DFT (r2SCAN) run on ordered Sn0.25Ge0.75S (Pmmm, #47) finished: optical reflectivity at a wavelength of 589 nm = 58.54 %, real refractive index (589 nm) = 5.184, extinction coefficient κ (λ = 589 nm) = 3.430, real refractive index (193 nm) = 0.897, extinction coefficient κ (λ = 193 nm) = 1.785
DFT (r2SCAN) run on L12 TiPt3 (Pm-3m), -3% uniaxial strain along [110], other dimensions held finished: optical reflectivity at a wavelength of 589 nm = 61.62 %, real refractive index (589 nm) = 5.589, extinction coefficient κ (λ = 589 nm) = 3.851, real refractive index (193 nm) = 1.258, extinction coefficient κ (λ = 193 nm) = 1.984
DFT (r2SCAN) run on Fe8Ru (I4/mmm, #139) (remark: doubtful) finished: optical reflectivity at a wavelength of 589 nm = 65.98 %, real refractive index (589 nm) = 2.923, extinction coefficient κ (λ = 589 nm) = 4.356, real refractive index (193 nm) = 0.968, extinction coefficient κ (λ = 193 nm) = 2.266
DFT (PBEsol) run on Cu3O4Zn (Pm-3n, #223) finished: optical reflectivity at a wavelength of 589 nm = 26.30 %, real refractive index (589 nm) = 1.996, extinction coefficient κ (λ = 589 nm) = 1.363, real refractive index (193 nm) = 1.500, extinction coefficient κ (λ = 193 nm) = 1.189
DFT (r2SCAN) run on Nb3Co2NiSi3 (P3m1), -1% uniaxial strain along [0001] finished: optical reflectivity at a wavelength of 589 nm = 49.84 %, real refractive index (589 nm) = 4.813, extinction coefficient κ (λ = 589 nm) = 2.143, real refractive index (193 nm) = 1.519, extinction coefficient κ (λ = 193 nm) = 2.587
DFT (r2SCAN) run on GaIr (Pnma, #62), on the lattice of IrSi finished: optical reflectivity at a wavelength of 589 nm = 49.95 %, real refractive index (589 nm) = 2.709, extinction coefficient κ (λ = 589 nm) = 2.810, real refractive index (193 nm) = 2.010, extinction coefficient κ (λ = 193 nm) = 1.746
DFT (LDA) run on AgCo2Nb (Pm-3m, #221) finished: optical reflectivity at a wavelength of 589 nm = 61.47 %, real refractive index (589 nm) = 3.184, extinction coefficient κ (λ = 589 nm) = 3.943, real refractive index (193 nm) = 1.116, extinction coefficient κ (λ = 193 nm) = 1.941
rev-vdW-DF2 run on AgInS (Ima2, #46), on the lattice of AgAuS finished: optical reflectivity at a wavelength of 589 nm = 47.85 %, real refractive index (589 nm) = 2.946, extinction coefficient κ (λ = 589 nm) = 2.650, real refractive index (193 nm) = 1.196, extinction coefficient κ (λ = 193 nm) = 1.768
DFT (PBEsol) run on Hf2S2SeTe (P2_1/m, #11) (remark: doubtful) finished: optical reflectivity at a wavelength of 589 nm = 44.46 %, extinction coefficient κ (λ = 589 nm) = 2.376
DFT (PBEsol) run on D022 vanadium trialuminide (I4/mmm, #139), +1.2% shear strain between [100] and [001] finished: optical reflectivity at a wavelength of 589 nm = 54.29 %, real refractive index (589 nm) = 5.062, extinction coefficient κ (λ = 589 nm) = 2.747, real refractive index (193 nm) = 0.814, extinction coefficient κ (λ = 193 nm) = 3.069
OFR2 run on AlB2N2Sb (P3m1, #156) finished: optical reflectivity at a wavelength of 589 nm = 13.94 %, real refractive index (589 nm) = 1.808, extinction coefficient κ (λ = 589 nm) = 0.720, real refractive index (193 nm) = 3.171, extinction coefficient κ (λ = 193 nm) = 2.159
DFT (r2SCAN) run on CaInSn4 (Immm), on the lattice of SrInSn4 finished: optical reflectivity at a wavelength of 589 nm = 71.85 %, real refractive index (589 nm) = 2.387, extinction coefficient κ (λ = 589 nm) = 4.738, real refractive index (193 nm) = 0.457, extinction coefficient κ (λ = 193 nm) = 2.028
DFT (r2SCAN) run on CGeLaZn2 (Cmcm, #63), +1.6% biaxial strain in the (001) plane, other dimensions held finished: optical reflectivity at a wavelength of 589 nm = 45.10 %, real refractive index (589 nm) = 3.109, extinction coefficient κ (λ = 589 nm) = 2.402, real refractive index (193 nm) = 1.195, extinction coefficient κ (λ = 193 nm) = 2.005
DFT (r2SCAN) run on Sr3TiFe2O9 (P4/mmm), +1.6% uniaxial strain along [110], other dimensions held finished: optical reflectivity at a wavelength of 589 nm = 35.59 %, real refractive index (589 nm) = 2.748, extinction coefficient κ (λ = 589 nm) = 1.737, real refractive index (193 nm) = 1.332, extinction coefficient κ (λ = 193 nm) = 0.759
DFT (r2SCAN) run on Ca3MnNiO6 (R-3c, #167), -3.6% biaxial strain in the (11-20) plane (remark: not the ground state; doubtful: two programs disagree under PBEsol) finished: optical reflectivity at a wavelength of 589 nm = 17.64 %, real refractive index (589 nm) = 2.448
DFT (PBEsol) run on NaFeO6I (P312), at 5 GPa finished: optical reflectivity at a wavelength of 589 nm = 24.53 %, real refractive index (589 nm) = 2.761, extinction coefficient κ (λ = 589 nm) = 0.699, real refractive index (193 nm) = 1.571, extinction coefficient κ (λ = 193 nm) = 1.110
DFT (PBEsol) run on CoGa2MgSr (P4/mmm, #123) finished: optical reflectivity at a wavelength of 589 nm = 51.25 %, real refractive index (589 nm) = 4.075, extinction coefficient κ (λ = 589 nm) = 2.771, real refractive index (193 nm) = 0.937, extinction coefficient κ (λ = 193 nm) = 1.991
hybrid DFT (HSE06) run on Be3Pb3S2Se4 (Cm, #8), +1.5% uniaxial strain along [010], other dimensions held (remark: doubtful: the k-mesh, or the interpolation on it, may be too coarse) finished: optical reflectivity at a wavelength of 589 nm = 26.51 %, real refractive index (589 nm) = 3.117, extinction coefficient κ (λ = 589 nm) = 0.130
DFT (PBEsol) run on Mn6BSi2 (P-62m), spins alternating (0001) planes finished: optical reflectivity at a wavelength of 589 nm = 62.03 %, real refractive index (589 nm) = 2.941, extinction coefficient κ (λ = 589 nm) = 3.931, real refractive index (193 nm) = 2.109, extinction coefficient κ (λ = 193 nm) = 2.058
DFT (PBEsol) run on CrO6Sn2 (P4_2/mnm, #136), -2.4% uniaxial strain along [110], other dimensions held finished: optical reflectivity at a wavelength of 589 nm = 19.87 %, real refractive index (589 nm) = 2.506, extinction coefficient κ (λ = 589 nm) = 0.467, real refractive index (193 nm) = 1.902, extinction coefficient κ (λ = 193 nm) = 1.252
DFT (PBEsol) run on ordered Ta0.375Nb0.625 (R32, #155) finished: optical reflectivity at a wavelength of 589 nm = 64.92 %, real refractive index (589 nm) = 3.195, extinction coefficient κ (λ = 589 nm) = 4.340, real refractive index (193 nm) = 1.316, extinction coefficient κ (λ = 193 nm) = 3.052
HSE06+BSE run on cadmium pyroarsenate (P-1, #2) finished: optical reflectivity at a wavelength of 589 nm = 10.12 %, real refractive index (589 nm) = 1.933
DFT (PBEsol) run on S3Zr2 (C2/m, #12), -2.25% uniaxial strain along [100] finished: optical reflectivity at a wavelength of 589 nm = 30.41 %, real refractive index (589 nm) = 1.875, extinction coefficient κ (λ = 589 nm) = 1.585, real refractive index (193 nm) = 2.256, extinction coefficient κ (λ = 193 nm) = 2.010
MS-PBEl run on Al2GaIr2PdZr3 (Amm2, #38), on the lattice of Ti3Ir2PdGaAl2 finished: optical reflectivity at a wavelength of 589 nm = 53.82 %, real refractive index (589 nm) = 3.839, extinction coefficient κ (λ = 589 nm) = 3.136, real refractive index (193 nm) = 2.065, extinction coefficient κ (λ = 193 nm) = 2.612
HSE06+BSE run on calcium stannate (P4/mbm, #127) finished: optical reflectivity at a wavelength of 589 nm = 11.50 %, real refractive index (589 nm) = 2.026
DFT (PBEsol) run on Al4AsGaN4 (I-4m2, #119) (remark: doubtful) finished: optical reflectivity at a wavelength of 589 nm = 8.508 %, real refractive index (589 nm) = 1.791, extinction coefficient κ (λ = 589 nm) = 0.202
r²SCAN+rVV10 run on BaNb4O6 (P4/mmm, #123) finished: optical reflectivity at a wavelength of 589 nm = 45.47 %, real refractive index (589 nm) = 3.161, extinction coefficient κ (λ = 589 nm) = 2.423, real refractive index (193 nm) = 1.733, extinction coefficient κ (λ = 193 nm) = 1.432
HSE06+BSE run on AtLu3O4 (P4/mmm, #123) finished: optical reflectivity at a wavelength of 589 nm = 16.56 %, real refractive index (589 nm) = 2.372
rev-vdW-DF2 run on vanadium arsenide (I4_1md, #109) finished: optical reflectivity at a wavelength of 589 nm = 50.63 %, real refractive index (589 nm) = 3.425, extinction coefficient κ (λ = 589 nm) = 2.858, real refractive index (193 nm) = 1.356, extinction coefficient κ (λ = 193 nm) = 2.791
DFT (PBEsol) run on AuZn5 (P4/mmm, #123) finished: optical reflectivity at a wavelength of 589 nm = 85.38 %, real refractive index (589 nm) = 1.331, extinction coefficient κ (λ = 589 nm) = 5.565, real refractive index (193 nm) = 0.429, extinction coefficient κ (λ = 193 nm) = 1.841
DFT (PBEsol) run on P2Ir2O7 (Fd-3m) finished: optical reflectivity at a wavelength of 589 nm = 29.51 %, real refractive index (589 nm) = 2.352, extinction coefficient κ (λ = 589 nm) = 1.453, real refractive index (193 nm) = 1.948, extinction coefficient κ (λ = 193 nm) = 2.162
HSE06+BSE run on Lu2TaNbO8 (P2), on the lattice of Gd2TaNbO8 finished: optical reflectivity at a wavelength of 589 nm = 13.52 %, real refractive index (589 nm) = 2.163